{"formula": "RuLaBa2O6", "sg": "P-1", "case": "Ir atom occupying a Ru lattice site, 1 of 4 replaced", "xc": "r²SCAN", "remark": "not the ground state", "net spin moment of the cell [μB]": 11, "largest spin moment on one atom [μB]": 1.813}
{"formula": "La4Cu4As3P", "sg": "Imm2", "xc": "PBEsol", "volume [Å³/atom]": 20.4}
{"formula": "ZnNi4Co6Si19", "sg": "C2", "xc": "BEEF-vdW", "density of states within about 0.4 eV of the Fermi level [states/eV per atom]": 0.279}
{"formula": "NiTiBaAs2", "case": "(100)-cut slab, thickness ≈ 12 Å, Ta substituted for the outermost Ti", "xc": "HSE06", "calculated band gap [eV]": 0.00}
{"formula": "Sc8C3Se4O", "sg": "R-3m", "case": "neutral H in an interstitial position, supercell size: 32 atoms", "xc": "optB88-vdW", "density of states within about 0.4 eV of the Fermi level [states/eV per atom]": 0.315}
{"formula": "Co8WTa3", "sg": "P3m1", "case": "neutral vacant Co site (site 3 of 4), 36 atoms per supercell, pure elements as reference", "xc": "r²SCAN", "remark": "doubtful", "formation energy [eV]": -0.51}
{"formula": "Rh2SrSiGe", "sg": "Cmme", "case": "Al atom occupying a Si lattice site, 1 of 6 replaced", "xc": "rev-vdW-DF2", "remark": "doubtful: it includes the strain energy of another functional's geometry", "substitution energy [eV]": 0.20}
{"formula": "W6NbTa", "sg": "P4/mmm", "case": "Hf atom occupying a Ta lattice site, 1 of 4 replaced", "xc": "HSE06", "substitution energy [eV]": 0.79}